Computed values

HSE06@PBE run on silver aluminum ditelluride(110) surface (space group No. 122), d_slab = 6.6 Å finished: IP = 5.86 eV